Computed values

| Crystal | Space group | Case | Method | Remark | Work function Φ [eV] | observed |
|---|---|---|---|---|---|---|
| intermetallic ZnZr2 | I4/mmm | (101) surface, 9.5 Å film | DFT-PBE | - | 3.30 | - |
| titanium chromium antimonide TiCrSb2 | P-3m1 | (11-20) surface, 6.1 Å film | DFT-PBE | - | 4.18 | - |
| hcp nickel | P63/mmc | (10-10) surface, 12.9 Å film | DFT-PBE | - | 4.91 | Ni (Fm-3m): work function = 5.35 eV |
| titanium disilicide | Immm | (010) surface, 5.1 Å film | DFT-PBE | - | 4.27 | TiSi2 (Fddd): work function = 3.95 eV |
| HfSeTe | P3m1 | sheet, 1 layer | optB88-vdW | - | 4.87 | - |
| Ga | Cmce | (010) surface, 15.3 Å film | DFT-PBEsol | - | 4.64 | Ga (Cmce): work function = 4.16 eV (mean of literature values, surface cleanliness less certain) |
| C40 tungsten disilicide | - | (0001) surface, 6.6 Å film | DFT-PBE | - | 4.32 | WSi2 (I4/mmm): work function = 4.7 eV (approximate mid-value of reported values) |
| Si3CGe2 | P3m1 | (11-20) surface, 7.3 Å film | DFT (LDA) | - | 4.86 | - |
| yttrium indium nitride YInN2 | P4/mmm | (110) surface, 11.9 Å film | DFT-PBE | - | 3.65 | - |
| RuSeTe | Pmn21 | (100) surface, 3.9 Å film | DFT-PBE | - | 4.78 | - |
| zirconium tungsten ruthenium silicide Zr3WRu2Si3 | Amm2 | (010) surface, 5.9 Å film | BLYP | - | 3.22 | - |
| ditantalum silicide | - | thin (101)-oriented layer, about 10 Å thick, with Pb for the outermost Si | DFT-r2SCAN | - | 4.02 | - |
| intermetallic MnFe3 | Cmmm | (010) surface, 5.9 Å film | DFT-PBEsol | doubtful | 5.03 | - |
| body-centered cubic gold | - | (111) surface, 17.8 Å film | DFT-PBEsol | - | 5.09 | Au (Fm-3m): work function = 5.33 eV (single crystal, (111) face, recommended from several methods) |
| titanium monosilicide | Cmmm | (010) surface, 8.3 Å film | DFT-PBE | - | 3.54 | - |
| Ni2GeSi | P21 | (100) surface, 13.7 Å film | DFT-PBEsol | - | 4.65 | - |
| Co2NiSi6 | P-3m1 | (11-20) surface, 5.7 Å film | DFT-PBEsol | - | 4.91 | - |
| lanthanum nickel germanide LaNi2Ge2 | I4/mmm | (100) surface, 8.3 Å film | DFT-r2SCAN | - | 3.96 | - |
| fluorite-type PtSn2 | - | (111) surface, 7.4 Å film | AM05 | - | 4.17 | - |
| Ag2NiSn | Pmn21 | (100) surface, 4.6 Å film | DFT-r2SCAN | - | 4.33 | - |
| Ta2C | - | (10-10) film, about 11 Å thick, with Mo for the outermost Ta | DFT-PBEsol | - | 3.71 | - |
| tungsten rhenium selenide WReSe4 | Cm | 2D sheet, 2 layers | DFT-r2SCAN | - | 4.23 | - |
| calcium hexaboride | Pm-3m | (110) surface, 14.7 Å film | DFT-HSE06 | - | 5.02 | CaB6 (Pm-3m): work function = 2.86 eV (Richardson constant 2.6 A/cm2K2) |
| dicobalt carbide | Pnnm | (100) surface, 6.5 Å film | DFT (LDA) | - | 5.03 | - |
| lithium molybdenum carbide LiMoC2 | R-3m | (11-20) surface, 9.2 Å film | DFT (LDA) | - | 4.87 | - |
| tungsten molybdenum silicide WMoSi4 | P4/mmm | (110) surface, 4.5 Å film | DFT-PBEsol | - | 4.48 | - |
| AuSn4 | - | (001) film, about 10 Å thick, with Ga for the outermost Sn | rev-vdW-DF2 | - | 4.19 | - |
| intermetallic CrNi3 | P-6m2 | (11-20) surface, 6.2 Å film | DFT-PBEsol | doubtful | 4.47 | - |
| intermetallic PtAl | P4/mmm | (101) surface, 12.8 Å film | DFT-PBEsol | - | 4.95 | - |
| magnesium tin nitride | P-6m2 | (11-20) surface, 7.5 Å film | DFT (LDA) | - | 4.97 | - |
| tantalum tin selenide TaSn3Se8 | P2/m | 2D sheet, 1 layer | PBE+D3(BJ) | - | 5.26 | - |
| intermetallic InGaBi2 | P-4m2 | (001) surface, 14.3 Å film | DFT-PBEsol | - | 4.36 | - |